a free-standing (110) film of 10 cation layers cut from monoclinic (P21/c) Hf0.5Zr0.5O2, Hf and Zr in alternate planes, bare
functional: one-shot HSE06 on r2SCAN+rVV10 orbitals and geometries
remark: this method missed its lab check; the k-mesh can miss a band edge
ionisation energy (from the bulk band edge, face with the higher vacuum level): 6.92 eV
ionisation energy (from the bulk band edge, face with the lower vacuum level): 6.84 eV

a free-standing (100) film of 7 cation layers cut from tetragonal (P42/nmc) HfO2, indexed on a 3.6 × 3.6 × 5.2 Å cell, bare
functional: r2SCAN+rVV10
remark: not checked against measurements; the k-mesh can miss a band edge
ionisation energy (mean of both faces): 5.66 eV
electron affinity (mean of both faces): 1.60 eV
calculated band gap (counting any surface states): 4.1 eV

isolated slab with 2 metal-atom layers built from bulk P42/nmc ZrO2 in the (110) orientation, indices for (a, b, c) = (3.6, 3.6, 5.2) Å, 2 H2O(ads) per 26 Å² on each side
functional: r2SCAN+rVV10
remark: not checked against measurements; sensitive to the arrangement of H; the k-mesh can miss a band edge
ionisation energy (mean of both faces): 5.79 eV
electron affinity (mean of both faces): 0.96 eV
calculated band gap (counting any surface states): 4.8 eV